PBEsol on r²SCAN+rVV10 geometries gives Mn in place of Hf at the 180° domain wall on (010) in polar orthorhombic (Pca21) Hf0.5Zr0.5O2 (with the tetragonal pattern reversed and the polar layers in register, which is locally Pbca, cations ordered in planes that alternate along c, charge 0, defect at (0, 0, 0) of the non-polar parent's cell, one defect per 53 Å² of wall, wall moving with oxygen crossing the cation plane) (remark: not checked against measurements) an easier-direction activation barrier for a domain-wall step across the defect of 0.651 eV, an energy barrier for the domain wall to step through the defect in the harder direction of 0.888 eV, a ΔE<sub>barrier</sub> for the DW to pass the defect, overall, easier direction of 0.964 eV, an overall barrier to wall passage through the defect, higher-barrier direction of 0.964 eV and a ΔE‡ for motion of the undefected domain wall, same area of wall of 0.729 eV.
ωB97M-V//ωB97X-D3(BJ) gives the gas-phase dissociation InBr3(thf)⁻ → InBr3⁻ + THF (thf: tetrahydrofuran) (remark: not checked against measurements) a ΔE<sub>diss</sub>(0 K) of 0.27 eV.
PBEsol predicts that Cu4 cluster adsorbed on the bare TiN(111) surface with Ti termination (minimum-energy piled-up or vertical arrangement) (remark: the slab's magnetism may be an artefact) has a minimum intra-cluster Cu-Cu bond length of 2.37 Å, a minimum distance to surface Ti atoms of 2.48 Å, a net Bader charge of the cluster of -1.79 e, a Σm_Hirshfeld over the cluster atoms (spin only) of 0.0 μ_B and an E<sub>adh</sub>, frozen free-cluster reference (positive = bound) of 8.92 eV.
a collision-limit estimate on r²SCAN-D4//PBE0-D3(BJ) predicts that the gas-phase reaction TiCl(NMe2)3 → TiCl(NMe2)2 + NMe2 (remark: not checked against measurements) has an upper bound on log10(k∞/s⁻¹) at 200 °C of -15.6, an upper bound on log10(k∞/s⁻¹) at 300 °C of -9.3 and an upper bound on log10(k∞/s⁻¹) at 400 °C of -4.9.
r²SCAN+rVV10//rev-vdW-DF2 gives CH<sub>3</sub>CH<sub>2</sub>I on (CH<sub>3</sub>)<sub>3</sub>CN-precovered Mo(110) (2.9 (CH<sub>3</sub>)<sub>3</sub>CN/nm²) (1.75 nm² surface supercell) (remark: the same calculation in rev-vdW-DF2 missed its lab check on clean surfaces) an adsorption energy, with more negative values meaning stronger binding of -1.14 eV.
RPA@PBEsol//r²SCAN+rVV10 gives TiCl<sub>4</sub> adsorbed on OH-terminated 4H-SiC(0001), with one OH on each top Si atom (undissociated, 1.02 molecules/nm²) (remark: not checked against measurements; an idealized termination) an E<sub>ad</sub> (negative values indicate attraction to the surface) of -0.28 eV.
r2SCAN gives an O atom (bonded to 3 In and 1 Ga; 3.04 Å from the defect) at interstitial H (charge -1; as a hydroxyl; nearest metals Zn at 2.5 Å, In at 2.8 Å, In at 2.8 Å, Ga at 3.0 Å and Ga at 3.1 Å) in amorphous In-Ga-Zn oxide (In:Ga:Zn = 4:1:1) (remark: not checked against measurements; a learned potential made the glass; it may ionize in a larger cell; metals trap two of the electrons, and in HSE06 such forms are almost never as stable as charge +1; without the cell's charged background, about 0.2 eV higher per unit of positive charge; with the core hole its sign may differ) an O 1s binding energy shift in the initial-state approximation, relative to the O mean in the pristine film of 0.24 eV and an O 1s binding energy shift without final-state effects, relative to the same atom in the absence of the defect of 0.03 eV.
HSE06-D3(BJ)//r²SCAN+rVV10 gives the etch step (*Si)(*SiH)2SiCl + HCl(g) → (*SiH)2SiCl2 + *SiH (HCl breaking the Si-Si back bond) on H-terminated Si(110) (one H per surface Si atom) (1.25 nm² supercell) (remark: not checked against measurements) an E<sub>ads</sub> = E(surface + reactant) − E(surface) − E(reactant) of -0.20 eV and a product energy relative to the separated reactants of -0.36 eV.
RPBE on rescaled rev-vdW-DF2 geometries gives a single Ag-for-Co substitution 0.7 Å under the terminating Si plane of CoSi<sub>2</sub>(111) (Ag displaced from the lattice site after relaxation) (remark: the same calculation in rev-vdW-DF2 missed its lab check on pure metals; the thin clean slab is slightly more stable with its upper planes slid) an incorporation energy of Ag in place of Co with respect to crystalline Ag and ferromagnetic crystalline Co of 1.55 eV and an impurity segregation energy, E(this site) − E(same site type 3.8 Å deep) of -1.31 eV.
PBE0-D3(BJ)//ωB97X-D3(BJ) gives the gas-phase dissociative electron attachment e⁻ + SnCl(NH2) → Sn(NH2) + Cl⁻ (remark: not checked against measurements) a reaction threshold energy from thermochemistry at 0 K of 0.57 eV.
r²SCAN+rVV10 predicts that the reaction Hf-O + H2 → Hf-H + H-O of one molecule with one Hf-O bond in a-HfSiO<sub>4</sub> (single site chosen for a low-energy TS and product: bond length 1.94 Å, Hf under attack bound to 7 O, departing O bound to 2 Hf with a bond angle of 122°) (remark: this method missed its lab check on reaction energies; a learned potential made the glass; other bonds change too; the search is unsure in glasses with a metal; the attacked bond doesn't fully break) has a G(products) − G(reactants) at 25 °C with each gas at 1 bar of 0.72 eV, a G(products) − G(reactants) at 400 °C with each gas at 1 bar of 1.21 eV and a G(products) − G(reactants) at 900 °C with each gas at 1 bar of 1.87 eV.
ωB97M(2)//PBE0-D3(BJ) gives the gas-phase reaction Zn(iPr)2 + H2O → Zn(iPr)(OH) + C3H8 (remark: not checked against measurements; the barrier from the reactants' complex may be much higher) a one-step barrier height in enthalpy at 298 K with respect to the free reactants of 78.2 kJ/mol.
transition-state theory on rev-vdW-DF2 with r²SCAN+rVV10's prefactor gives a Cu adatom on bare ZrN(100) (remark: the same calculation in r2SCAN+rVV10 missed its lab check on barriers; the search for paths was incomplete; the program warned about an electronic state; only a scale, as the barrier is under 3 kT) a jump rate per path along the easiest diffusion direction at 25 °C of 1e+11 s⁻¹, a jump rate per path along the easiest diffusion direction at 100 °C of 1.8e+11 s⁻¹, a jump rate per path along the easiest diffusion direction at 250 °C of 3.3e+11 s⁻¹ and a jump rate per path along the easiest diffusion direction at 400 °C of 4.6e+11 s⁻¹.
transition-state theory on optB88-vdW//r²SCAN+rVV10 gives dichlorobis(cyclopentadienyl)hafnium adsorbed on a full inhibitor layer of bis(dimethylamino)dimethylsilane (bound by SiMe2(NMe2)2 → SiC6H17N2* + ½ H2; 1.9 per nm²) on clean (0001) surface of ruthenium (1.57 nm² surface unit cell) (remark: not checked against measurements; with estimated vibrations) an Arrhenius desorption activation energy of the intact molecule at 250 °C of 0.69 eV, a log10 of the molecular desorption rate constant in s⁻¹ at 150 °C of 9.4, a log10 of the molecular desorption rate constant in s⁻¹ at 250 °C of 11.0 and a log10 of the molecular desorption rate constant in s⁻¹ at 350 °C of 12.0.
r²SCAN+rVV10 with PBEsol's Born charges and ε∞ gives a (001) superlattice of anatase TiO2 and SnO2 (1 and 1 cation planes in turn, stress-free, space group I-4m2, the ideal anatase cell's axes a ≤ b, single domain at 0 K and fixed strain) (remark: this method missed its lab check) a dielectric constant κ normal to the layers, averaged over the field range ±1 MV/cm of 13.6, an out-of-plane polarisation induced by a field of 1 MV/cm of 1.11 μC cm⁻² and a stored energy density U at 1 MV/cm along the stacking direction of 0.56 J/cm³.
B3LYP-D4/C-PCM predicts that intermediate 2 of the Si(OH)<sub>3</sub>-OSiH<sub>3</sub> + H<sub>2</sub>PO<sub>4</sub>⁻ reaction in water (Si–O scission, cluster model of SiO<sub>2</sub>) (3 further explicit waters, etchant at 1 mol/L, associative path; at this point: adduct) has a Si(central)–O(leaving) bond length of 1.992 Å.
HSE06 gives boron replacing cerium (B<sub>Ce</sub>) in ceria (cerium dioxide) in Fm-3m, cubic a d<sub>min</sub>(B–O), q = +3 of 1.44 Å, an off-center distance of the B dopant, charge state +3 of 1.03 Å, a d<sub>min</sub>(B–O), q = -1 of 1.37 Å and an off-center distance of the B dopant, charge state -1 of 1.42 Å.
transition-state theory on rev-vdW-DF2//r²SCAN+rVV10 gives the reaction N-H* + Hf(NMe2)4 → N-Hf(NMe2)3* + HNMe2 (Hf(NMe2)4 = tetrakis(dimethylamido)hafnium) at a full inhibitor layer of 2,2,6,6-tetramethyl-3,5-heptanedione (enol) (bound by Hthd + NH2* → C11H19O2* + NH3; 1.7 per nm²) on amorphous Si<sub>3</sub>N<sub>4</sub> with 4.3×10¹⁴ cm⁻² NH<sub>2</sub> and 4.3×10¹⁴ cm⁻² NH (cell footprint 1.16 nm², gas pressure set to 10 Pa) (remark: not checked against measurements; from a constrained structure, not a true saddle; its edge-sharing tetrahedra may be unusually reactive; one patch of a glass that a learned potential made; the final products' energy is unknown; the slab has a lower form; with estimated vibrations) a log10(net TOF / s⁻¹) at 150 °C, without competing reactions of -76.4, a log10(net TOF / s⁻¹) at 250 °C, without competing reactions of -63.1 and a log10(net TOF / s⁻¹) at 350 °C, without competing reactions of -54.0.
transition-state theory on rev-vdW-DF2//r²SCAN+rVV10 gives the reaction O-H* + MoOF4 → O-MoOF3* + HF at a full inhibitor layer of (dimethylamino)trimethylsilane (bound by SiMe3(NMe2) + H* → SiC3H9* + C2H7N; 2.8 per nm²), less one molecule per cell, on amorphous SiO<sub>2</sub> film surface with an areal OH density of 4.1/nm² (cell footprint 1.45 nm², gas pressure set to 10 Pa) (remark: not checked against measurements; one patch of a glass that a learned potential made; the slab has a lower form; with estimated vibrations) a log10(net TOF / s⁻¹) at 250 °C, without competing reactions of -3.0, a log10(net TOF / s⁻¹) at 400 °C, without competing reactions of -2.3 and a log10(net TOF / s⁻¹) at 550 °C, without competing reactions of -1.9.
PBE0-D3(BJ) gives the gas-phase reaction BMeCl2 → BCl2 + Me an interatomic distance from boron to the carbon atom of the leaving ligand in the reactant of 1.551 Å, a total Wiberg-Mayer bond order to the leaving ligand of 1.04, an inverse compliance constant of the breaking bond of 396 N/m, a Bader charge of the leaving ligand in the reactant of -0.61 e and an electronic dissociation energy to unrelaxed fragments of 492 kJ/mol.
RPBE + transition-state theory with a kT/h prefactor gives a regular Si-N bond near the interface of nitrided SiO2 on Si(001) (1.5 Å into the amorphous SiO2 from interface 1, total charge 0, reaction: Si-N + H2 → Si-H + H-N) (remark: one path at one site in one model; may include a change elsewhere in the stack; the reactants have a lower arrangement; not checked against measurements) a log10 of the zero-point-energy-corrected forward reaction frequency in Hz (s⁻¹) at 125 °C of -10.7 and a log10 of the zero-point-energy-corrected forward reaction frequency in Hz (s⁻¹) at 400 °C of -0.8.
optB88-vdW//rev-vdW-DF2 gives the dissociation AlH(Me-amd)* → AlH* + Me-amd* on the Al/Ni-terminated NiAl(110) surface (Me-amd: N,N'-dimethylacetamidinate) (remark: the same calculation in rev-vdW-DF2 missed its lab check; the saddle has no imaginary mode on a rigid slab) an E<sub>a</sub> from the adsorbed reactant of 1.39 eV.
r²SCAN+rVV10 predicts that single Au atom on freestanding monolayer 1H-MoS<sub>2</sub> with an O_S substitutional defect in the upper face (in its adsorbed configuration, reached from the upper face) has an Au Bader charge of 0.05 e, a Hirshfeld magnetic moment of Au of 0.56 μ_B, a spin moment of the whole cell (N↑ − N↓) of 1 μ_B and a minimum Au–S distance of 2.55 Å.
RPBE//rev-vdW-DF2 predicts that the reaction Nb(N(CH3)2)5(g) + 2 SiH4(g) → NbSi2(s) + 5 CH3NCH2(g) + 13/2 H2(g) (remark: this method missed its lab check, putting depositions too far uphill) has a reaction energy without zero-point or thermal corrections of 3.14 eV, a reaction free energy at 200 °C with each gas at 1 bar of -3.49 eV, a reaction free energy at 300 °C with each gas at 1 bar of -4.66 eV and a reaction free energy at 400 °C with each gas at 1 bar of -5.85 eV.
RPBE//rev-vdW-DF2 predicts that the reaction CH3O* → HCHO* + H* on Ni-terminated δ-Ni2Si(100) (axes b < a < c) (remark: not checked against measurements) has a ΔE<sub>rxn</sub> (species adsorbed separately) of 0.69 eV.
LAK on r²SCAN geometries predicts that an O atom (bonded to 3 In and 1 Ga at 1.84 to 2.36 Å) in a-InGaZnO<sub>4</sub> cooled at a rate of 270 × 10¹² K/s (sample 4, generated by quenching, no defect introduced) (remark: such values missed their lab check; a learned potential made the glass) has a C_Q(¹⁷O) of 2.40 MHz.
HSE06 (partly with r²SCAN force constants) + T-matrix and Boltzmann transport gives interstitial B in zinc-blende InP in F-43m (charge +1, no free-carrier scattering, 1e20 defects/cm³) (remark: the same calculation in r2SCAN missed its lab check on dopants that give free carriers; the defect's scattering is probably a little low) a phonon thermal conductivity degradation (T = 300 K) of 69 % and a thermal resistivity increment ΔW (300 K) of 31 m K/kW.
scalar-relativistic r²SCAN gives an isolated pair of neutral Y and Os atoms (lowest electronic state found, head-on collision, by centre-of-mass energy) (remark: not checked against measurements; lacks spin-orbit coupling, which matters here) a distance of closest approach r<sub>0</sub> at E = 1 eV of 1.709 Å, a distance of closest approach r<sub>0</sub> at E = 3 eV of 1.658 Å, a distance of closest approach r<sub>0</sub> at E = 10 eV of 1.543 Å, a distance of closest approach r<sub>0</sub> at E = 30 eV of 1.382 Å and a distance of closest approach r<sub>0</sub> at E = 100 eV of 1.160 Å.
rev-vdW-DF2 on r²SCAN+rVV10 geometries predicts that the reaction Si-N + H2S → Si-SH + H-N of one molecule with one Si-N bond in hydrogenated amorphous silicon carbonitride (SiCN:H) with 39% H (modelled as Si36N22C28H54) (at one 1.77 Å bond picked for a low transition state, with the attacked Si bonded to 2 N and 2 C, and the leaving N to 1 H and 2 Si at angles of 116° and 118° to the bond) (remark: the same calculation in r2SCAN+rVV10 missed its lab check on reaction energies; the glass is a bond-switching model; the attacked bond doesn't fully break) has an overall reaction energy from the free gas molecule and guest-free glass to the product (negative if downhill) of -0.33 eV.
binary-encounter-Bethe (BEB) theory on Hartree-Fock orbitals with an ωB97M-V threshold gives gaseous NiF (name: nickel monofluoride) (remark: not checked against measurements; Hartree-Fock's electronic state may differ from DFT's) a Maxwellian electron-impact ionization rate coefficient at T<sub>e</sub> = 2 eV of 1.3e-16 m³/s, a Maxwellian electron-impact ionization rate coefficient at T<sub>e</sub> = 3 eV of 8.9e-16 m³/s, a Maxwellian electron-impact ionization rate coefficient at T<sub>e</sub> = 5 eV of 5.2e-15 m³/s and a Maxwellian electron-impact ionization rate coefficient at T<sub>e</sub> = 10 eV of 2.6e-14 m³/s.
r2SCAN gives C15 MgCu<sub>2</sub> (remark: not checked against measurements) a combined area of the spin-up and spin-down Fermi surfaces of 38.2 Å⁻², a v<sub>F</sub> (Fermi-surface average) of 9.77 ×10⁵ m/s and a density of states at the Fermi level of 0.373 states/(eV atom).
r2SCAN predicts that tin replacing aluminum (Sn<sub>Al</sub>) in aluminum nitride (AlN) (charge -1, atom: N with 3 Al at 1.84 to 1.87 Å and 1 Sn at 2.16 Å, 2.2 Å from the defect) has a ground-state Bader charge of N of -2.20 e and a shift in the QTAIM atomic charge of N from its value in the defect-free crystal of 0.20 e.